Simulation summary

Task: estimate the PBEsol+D3(BJ) result for Ag5F4I (I4/m) (+1.5% biaxial strain in the (001) plane).
Answer: calculated band gap 0.2 eV

Task: estimate the HSE12s result for K2RbP (Pm-3m, cubic).
Answer: calculated band gap 0.0 eV

Task: estimate the B3LYP result for In2CdCs4Cl12 (R-3m, rhombohedral).
Answer: calculated band gap 3.4 eV

Q: What does rev-vdW-DF2 give for Rh2BaSb2 (I4/mmm, tetragonal)?
A: The calculated band gap is 0.0 eV.